Simulation summary

With PBE0-D3(BJ)/SMD//B3LYP-D4, we obtain for HF$_2$⁻-mediated Ga–N bond scission in the GaN model cluster Ga(OH)$_2$(H$_2$O)-NHGa(OH)$_2$(H$_2$O) in water (pathway other than the lowest located, new ligand first coordinates at the metal center, 3 additional waters treated explicitly, 1 molar etchant) (remark: this method missed its lab check; the metal has fewer neighbors than in many solids, so may react far more easily than its film; the metal may hold too few waters; ωB97M-V's barriers on metals are below measured ones; forms with a further bridge, which can be much lower, were left out) a Gibbs free energy of activation ΔG‡ at 25 °C for the greatest climb from the reactants or any previously reached minimum of 58.1 kJ mol⁻¹.
Calculations on Si–Si bond cleavage in the silicon cluster model Si(SiH$_3$)F$_2$-SiH$_3$ by HF and acetic acid in aqueous solution (3 extra explicit H2O, [preassociated etchant] = 1 M, associative alternative to the lowest-energy path found) with ωB97M-V/SMD//B3LYP-D4 (remark: this method missed its lab check) yield a Gibbs free energy of activation ΔG‡ at 25 °C for the greatest climb from the reactants or any previously reached minimum of 77.0 kJ mol⁻¹.
Calculations on the aqueous cleavage of the Ge-O bond of Ge(OH)3-OH by H2O2 (keeping its O-O bond) (3 additional explicit H₂O, etchant at 1 mol L⁻¹, associative reaction path) with LC-ωPBE-D3(BJ)/SMD//B3LYP-D4 (remark: this method missed its lab check) yield a Gibbs free energy of activation ΔG‡ at 25 °C for the greatest climb from the reactants or any previously reached minimum of 69.0 kJ mol⁻¹ and a log10(k$_{Eyring}$/s⁻¹) per bond at 25 °C with 1 mol/L etchant of 0.7.
With r²SCAN-D4/SMD//B3LYP-D4, we obtain for Si–Si bond breaking by HF attack on SiF$_3$-SiH$_3$ in water (cluster model for Si) (3 extra explicit H2O, [etchant] = 1 M, associative alternative to the lowest pathway found) (remark: this method missed its lab check) a Gibbs free energy of activation ΔG‡ at 25 °C for the greatest climb from the reactants or any previously reached minimum of 95.3 kJ mol⁻¹.
With PBE0-D3(BJ)/SMD//B3LYP-D4, we obtain for Ge-H bond cleavage in Ge(SiH$_3$)$_2$(OH)-H (SiGe cluster model) by aqueous OH⁻ (3 further explicit waters, etchant at 1 mol/L, a second alternative to the lowest path found, direct path with no adduct) (remark: this method missed its lab check; ωB97M-V's barriers for Ge and SiGe are far above those from measured etch rates) a Gibbs free energy of activation ΔG‡ at 25 °C for the greatest climb from the reactants or any previously reached minimum of 105.0 kJ mol⁻¹.
With ωB97M-V/C-PCM//B3LYP-D4, we obtain for the aqueous oxidation of the Ge-Si bond of GeH(SiH3)F-SiH3 (a cluster model of SiGe) by H2O2 (3 further explicit waters, etchant at 1 mol/L, an alternative to the lowest path found, multistep oxidation) (remark: this method missed its lab check; ωB97M-V's barriers for Ge and SiGe are far above those from measured etch rates) a Gibbs free energy of activation ΔG‡ at 25 °C for the greatest climb from the reactants or any previously reached minimum of 107.5 kJ mol⁻¹.
Calculations on H$_3$PO$_4$-induced Zr–O bond scission in Zr(OH)$_3$-OSi(OH)$_3$ (a cluster representing zirconium silicate) in water (pathway other than the lowest located, new ligand first coordinates at the metal center, 3 additional waters treated explicitly, 1 molar etchant) with PBE0-D3(BJ)/SMD//B3LYP-D4 (remark: this method missed its lab check; the metal has fewer neighbors than in many solids, so may react far more easily than its film; the metal may hold too few waters; ωB97M-V's barriers on metals are below measured ones; forms with a further bridge, which can be much lower, were left out) yield a Gibbs free energy of activation ΔG‡ at 25 °C for the greatest climb from the reactants or any previously reached minimum of 48.9 kJ mol⁻¹.
Calculations on the aqueous cleavage of the Si-O bond of Si(OH)2-O in the ring Si(OH)2O(SiH2O)4 (a cluster model of SiO2) by water (helped by H3PO4) (3 further explicit waters, etchant at 1 mol/L, associative path) with ωB97M-V/C-PCM//B3LYP-D4 (remark: this method missed its lab check) yield a Gibbs free energy of activation ΔG‡ at 25 °C for the greatest climb from the reactants or any previously reached minimum of 99.9 kJ mol⁻¹ and a log10(k$_{Eyring}$/s⁻¹) per bond at 25 °C with 1 mol/L etchant of -4.7.
With DLPNO-CCSD(T)/CBS//B3LYP-D4 plus ωB97M-V/SMD solvation, we obtain for the aqueous cleavage of the Si-O bond of SiF3-OSiH3 (a cluster model of SiO2) by NH2O⁻ (3 further explicit waters, etchant at 1 mol/L, associative path) (remark: this method missed its lab check) a Gibbs free energy of activation ΔG‡ at 25 °C for the greatest climb from the reactants or any previously reached minimum of 63.1 kJ mol⁻¹ and a log10(k$_{Eyring}$/s⁻¹) per bond at 25 °C with 1 mol/L etchant of 1.7.
With ωB97M-V/SMD//B3LYP-D4, we obtain for the aqueous Ge–Si oxidation reaction between H$_2$O$_2$ and the Ge(SiH$_3$)(OH)$_2$–SiH$_3$ molecular cluster model of SiGe (stepwise oxidation mechanism, 6 additional explicit waters, etchant concentration 1 mol/L) (remark: this method missed its lab check; ωB97M-V's barriers for Ge and SiGe are far above those from measured etch rates) a Gibbs free energy of activation ΔG‡ at 25 °C for the greatest climb from the reactants or any previously reached minimum of 82.3 kJ mol⁻¹, a log10(k$_{Eyring}$/s⁻¹) per bond at 25 °C with 1 mol/L etchant of -1.6 and a common logarithm of the per-bond second-order rate constant k$_2$ in L mol⁻¹ s⁻¹ (Eyring theory, 25 °C, infinite dilution) of -1.6.
With LC-ωPBE-D3(BJ)/SMD//B3LYP-D4, we obtain for the aqueous cleavage of the Si-N bond of Si(NH2)2(OH)-NHSiH3 (a cluster model of silicon nitride) by H2PO4⁻ (3 further explicit waters, etchant at 1 mol/L, associative path) (remark: this method missed its lab check; ωB97M-V's Si-N barriers are far below those from measured etch rates) a Gibbs free energy of activation ΔG‡ at 25 °C for the greatest climb from the reactants or any previously reached minimum of 40.4 kJ mol⁻¹ and a log10(k$_{Eyring}$/s⁻¹) per bond at 25 °C with 1 mol/L etchant of 5.7.
Calculations on HF-mediated Ge–Si bond scission in the SiGe model cluster GeHF$_2$-SiH$_3$ in water (3 extra explicit H2O, [etchant] = 1 M, associative alternative to the lowest pathway found) with ωB97M-V/C-PCM//B3LYP-D4 (remark: this method missed its lab check; ωB97M-V's barriers for Ge and SiGe are far above those from measured etch rates) yield a Gibbs free energy of activation ΔG‡ at 25 °C for the greatest climb from the reactants or any previously reached minimum of 192.1 kJ mol⁻¹.
With ωB97M-V/C-PCM//B3LYP-D4, we obtain for NH$_4$⁺-assisted Si–O cleavage by aqueous HF$_2$⁻ in the SiF$_3$-OSiH$_3$ model of SiO$_2$ (associative mechanism, 3 additional explicit waters, preformed etchant complex at 1 mol/L) (remark: this method missed its lab check) a Gibbs free energy of activation ΔG‡ at 25 °C for the greatest climb from the reactants or any previously reached minimum of 29.3 kJ mol⁻¹ and a log10 of the per-bond transition state theory rate in s⁻¹ at 25 °C with 1 M preformed etchant complex of 7.7.
Calculations on Si–O bond cleavage in Si(OH)$_2$F-OSiH$_3$ (a cluster model of SiO$_2$) by H$_2$O$_2$ in aqueous solution with the reagent's O–O bond left intact (3 additional explicit H₂O, etchant at 1 mol L⁻¹, associative reaction path) with ωB97M-V/C-PCM//B3LYP-D4 (remark: this method missed its lab check) yield a Gibbs free energy of activation ΔG‡ at 25 °C for the greatest climb from the reactants or any previously reached minimum of 80.2 kJ mol⁻¹ and a log10(k$_{Eyring}$/s⁻¹) per bond at 25 °C with 1 mol/L etchant of -1.3.
With DLPNO-CCSD(T)/CBS//B3LYP-D4 plus ωB97M-V/SMD solvation, we obtain for Si–Si bond breaking by H$_3$PO$_4$ attack on SiH(SiH$_3$)(OH)-SiH$_3$ in water (cluster model for Si) (3 added explicit waters, c(etchant) = 1 mol/L, direct no-adduct path instead of the lowest path located) (remark: this method missed its lab check) a Gibbs free energy of activation ΔG‡ at 25 °C for the greatest climb from the reactants or any previously reached minimum of 128.3 kJ mol⁻¹.
Calculations on the aqueous cleavage of the Si-O bond of Si(OH)3-OCH3 (a cluster model of deposited SiO2) by water (3 further explicit waters, in pure water, associative path) with ωB97M-V/C-PCM//B3LYP-D4 (remark: this method missed its lab check) yield a Gibbs free energy of activation ΔG‡ at 25 °C for the greatest climb from the reactants or any previously reached minimum of 97.8 kJ mol⁻¹ and a log10 of the Eyring rate constant per bond (s⁻¹) in pure water at 25 °C of -4.3.
Calculations on the aqueous cleavage of the Si-Si bond of Si(OH)3-SiH3 (a cluster model of silicon) by HF2⁻ (4 further explicit waters, etchant at 1 mol/L, associative path) with PBE0-D3(BJ)/SMD//B3LYP-D4 (remark: this method missed its lab check) yield a Gibbs free energy of activation ΔG‡ at 25 °C for the greatest climb from the reactants or any previously reached minimum of 50.7 kJ mol⁻¹ and a log10(k$_{Eyring}$/s⁻¹) per bond at 25 °C with 1 mol/L etchant of 3.9.
Calculations on the aqueous cleavage of the Si-O bond of Si(CH=CH2)(OH)2-OSiH3 (a cluster model of a low-k film or a silane's monolayer) by F⁻ (3 additional explicit H₂O, etchant at 1 mol L⁻¹, associative reaction path) with r²SCAN-D4/SMD//B3LYP-D4 (remark: this method missed its lab check) yield a Gibbs free energy of activation ΔG‡ at 25 °C for the greatest climb from the reactants or any previously reached minimum of 50.4 kJ mol⁻¹ and a log10(k$_{Eyring}$/s⁻¹) per bond at 25 °C with 1 mol/L etchant of 4.0.
Calculations on the aqueous cleavage of the Al-N bond of [Al(OH)3-NH2]⁻ (a cluster model of AlN in an alkali) by H2O2 (keeping its O-O bond) (1 M etchant, 3 more waters treated explicitly, bond from the metal to the incoming group forms first) with r²SCAN-D4/SMD//B3LYP-D4 (remark: this method missed its lab check; the metal has fewer neighbors than in many solids, so may react far more easily than its film; the metal may hold too few waters; ωB97M-V's barriers on metals are below measured ones) yield a Gibbs free energy of activation ΔG‡ at 25 °C for the greatest climb from the reactants or any previously reached minimum of 40.1 kJ mol⁻¹ and a log10(k$_{Eyring}$/s⁻¹) per bond at 25 °C with 1 mol/L etchant of 5.8.
With r²SCAN-D4/SMD//B3LYP-D4, we obtain for the aqueous oxidation of the Ge-Si bond of Ge(SiH3)(OH)2-SiH3 (a cluster model of SiGe) by Cl2 (3 further explicit waters, etchant at 1 mol/L, one-step oxidation) (remark: this method missed its lab check; ωB97M-V's barriers for Ge and SiGe are far above those from measured etch rates) a Gibbs free energy of activation ΔG‡ at 25 °C for the greatest climb from the reactants or any previously reached minimum of 42.9 kJ mol⁻¹ and a log10(k$_{Eyring}$/s⁻¹) per bond at 25 °C with 1 mol/L etchant of 5.3.
Calculations on Si–H bond cleavage in SiHF$_2$-H by HF$_2$⁻ in aqueous solution (3 additional explicit H₂O, etchant at 1 mol L⁻¹, associative reaction path) with ωB97M-V/C-PCM//B3LYP-D4 (remark: this method missed its lab check) yield a Gibbs free energy of activation ΔG‡ at 25 °C for the greatest climb from the reactants or any previously reached minimum of 41.6 kJ mol⁻¹ and a log10(k$_{Eyring}$/s⁻¹) per bond at 25 °C with 1 mol/L etchant of 5.5.
With ωB97M-V/SMD//B3LYP-D4, we obtain for the Si-N cleavage reaction in the SiN_x wet etch by aqueous HF (model cluster Si(OH)$_3$-NHSiH$_3$) (3 additional explicit H₂O, etchant at 1 mol L⁻¹, associative reaction path) (remark: this method missed its lab check; ωB97M-V's Si-N barriers are far below those from measured etch rates) a Gibbs free energy of activation ΔG‡ at 25 °C for the greatest climb from the reactants or any previously reached minimum of 46.3 kJ mol⁻¹, a log10(k$_{Eyring}$/s⁻¹) per bond at 25 °C with 1 mol/L etchant of 4.7 and a common logarithm of the per-bond second-order rate constant k$_2$ in L mol⁻¹ s⁻¹ (Eyring theory, 25 °C, infinite dilution) of 4.7.
With r²SCAN-D4/SMD//B3LYP-D4, we obtain for Al-O bond breaking by aqueous HF/H$_3$O⁺ etchant in the Al(OH)$_2$(H$_2$O)-OSi(OH)$_3$ cluster model of Al silicate (3 more waters included explicitly, 1 mol dm⁻³ etchant with its components already associated, metal first takes up the new ligand) (remark: this method missed its lab check; the metal has fewer neighbors than in many solids, so may react far more easily than its film; the metal may hold too few waters; ωB97M-V's barriers on metals are below measured ones; forms with a further bridge, which can be much lower, were left out) a Gibbs free energy of activation ΔG‡ at 25 °C for the greatest climb from the reactants or any previously reached minimum of 69.4 kJ mol⁻¹ and a log10 of the per-bond transition state theory rate in s⁻¹ at 25 °C with 1 M preformed etchant complex of 0.6.
Calculations on aqueous-phase Si–C scission by HF in the SiF$_3$-CH$_2$SiH$_3$ cluster model of SiC or SiCO (3 additional explicit H₂O, etchant at 1 mol L⁻¹, associative reaction path) with PBE0-D3(BJ)/SMD//B3LYP-D4 (remark: this method missed its lab check) yield a Gibbs free energy of activation ΔG‡ at 25 °C for the greatest climb from the reactants or any previously reached minimum of 139.4 kJ mol⁻¹ and a log10(k$_{Eyring}$/s⁻¹) per bond at 25 °C with 1 mol/L etchant of -11.6.
With r²SCAN-D4/SMD//B3LYP-D4, we obtain for the Si-N bond-breaking reaction in wet etching of silicon nitride (modeled as a Si(NHSiH$_3$)$_2$(OH)-NHSiH$_3$ cluster) by aqueous HF$_2$⁻ with NH$_4$⁺ (associative mechanism, 3 additional explicit waters, preformed etchant complex at 1 mol/L) (remark: this method missed its lab check; ωB97M-V's Si-N barriers are far below those from measured etch rates) a Gibbs free energy of activation ΔG‡ at 25 °C for the greatest climb from the reactants or any previously reached minimum of 51.9 kJ mol⁻¹ and a log10 of the per-bond transition state theory rate in s⁻¹ at 25 °C with 1 M preformed etchant complex of 3.7.
Calculations on Nb–O bond cleavage in NbO(OH)₂-ONbO(OH)₂ (a cluster model of Nb₂O₅) by HCl in aqueous solution (3 further explicit waters, etchant at 1 mol/L, its parts already together, a path on which the metal first binds the new group) with PBE0-D3(BJ)/SMD//B3LYP-D4 (remark: this method missed its lab check; the metal has fewer neighbors than in many solids, so may react far more easily than its film; the metal may hold too few waters; ωB97M-V's barriers on metals are below measured ones; forms with a further bridge, which can be much lower, were left out) yield a Gibbs free energy of activation ΔG‡ at 25 °C for the greatest climb from the reactants or any previously reached minimum of 43.5 kJ mol⁻¹ and a log10 of the per-bond transition state theory rate in s⁻¹ at 25 °C with 1 M preformed etchant complex of 5.2.
Calculations on HF-mediated Y–O bond scission in the Y$_2$O$_3$ model cluster YCl$_2$(H$_2$O)-OY(OH)$_2$(H$_2$O) in water (1 M etchant, 3 more waters treated explicitly, bond from the metal to the incoming group forms first) with PBE0-D3(BJ)/SMD//B3LYP-D4 (remark: this method missed its lab check; the metal has fewer neighbors than in many solids, so may react far more easily than its film; the metal may hold too few waters; ωB97M-V's barriers on metals are below measured ones; forms with a further bridge, which can be much lower, were left out) yield a Gibbs free energy of activation ΔG‡ at 25 °C for the greatest climb from the reactants or any previously reached minimum of 36.4 kJ mol⁻¹ and a log10(k$_{Eyring}$/s⁻¹) per bond at 25 °C with 1 mol/L etchant of 6.4.
With LC-ωPBE-D3(BJ)/SMD//B3LYP-D4, we obtain for the hydrolytic cleavage of Si(CH$_3$)(OH)$_2$-OSiH$_3$ (model cluster for low-k SiOCH) at its Si–O bond with the aid of NH$_3$ in aqueous medium (3 additional explicit H₂O, etchant at 1 mol L⁻¹, associative reaction path) (remark: this method missed its lab check) a Gibbs free energy of activation ΔG‡ at 25 °C for the greatest climb from the reactants or any previously reached minimum of 70.5 kJ mol⁻¹ and a log10(k$_{Eyring}$/s⁻¹) per bond at 25 °C with 1 mol/L etchant of 0.4.
Calculations on Sn-O scission by H$_3$PO$_4$(aq) in Sn(CH$_3$)(OH)$_2$-OSn(OH)$_2$CH$_3$ (Sn-oxo resist cluster model) (pathway other than the lowest located, new ligand first coordinates at the metal center, 3 additional waters treated explicitly, 1 molar etchant) with ωB97M-V/SMD//B3LYP-D4 (remark: this method missed its lab check; rough, as a constrained structure stands in for a saddle; the metal has fewer neighbors than in many solids, so may react far more easily than its film; the metal may hold too few waters; ωB97M-V's barriers on metals are below measured ones; forms with a further bridge, which can be much lower, were left out) yield a Gibbs free energy of activation ΔG‡ at 25 °C for the greatest climb from the reactants or any previously reached minimum of 33.2 kJ mol⁻¹.
With PBE0-D3(BJ)/SMD//B3LYP-D4, we obtain for the aqueous cleavage of the Si-O bond of SiF3-OSi(CH3)3 (a cluster model of a silylated oxide or low-k film) by HF (3 additional explicit H₂O, etchant at 1 mol L⁻¹, associative reaction path) (remark: this method missed its lab check) a Gibbs free energy of activation ΔG‡ at 25 °C for the greatest climb from the reactants or any previously reached minimum of 49.2 kJ mol⁻¹ and a log10(k$_{Eyring}$/s⁻¹) per bond at 25 °C with 1 mol/L etchant of 4.2.
With PBE0-D3(BJ)/SMD//B3LYP-D4, we obtain for HF-mediated Ga–P bond scission in the GaP model cluster Ga(OH)$_2$(H$_2$O)-PH$_2$ in water (1 M etchant, 6 more waters treated explicitly, bond from the metal to the incoming group forms first) (remark: this method missed its lab check; the metal has fewer neighbors than in many solids, so may react far more easily than its film; the metal may hold too few waters; ωB97M-V's barriers on metals are below measured ones) a Gibbs free energy of activation ΔG‡ at 25 °C for the greatest climb from the reactants or any previously reached minimum of 62.0 kJ mol⁻¹ and a log10(k$_{Eyring}$/s⁻¹) per bond at 25 °C with 1 mol/L etchant of 1.9.
Calculations on the splitting of the Ge–H bond in GeH(GeH$_3$)F–H (a cluster mimicking Ge) on reaction with HF under aqueous conditions (3 additional explicit H₂O, etchant at 1 mol L⁻¹, associative reaction path) with ωB97M-V/C-PCM//B3LYP-D4 (remark: this method missed its lab check; ωB97M-V's barriers for Ge and SiGe are far above those from measured etch rates) yield a Gibbs free energy of activation ΔG‡ at 25 °C for the greatest climb from the reactants or any previously reached minimum of 134.7 kJ mol⁻¹ and a log10(k$_{Eyring}$/s⁻¹) per bond at 25 °C with 1 mol/L etchant of -10.8.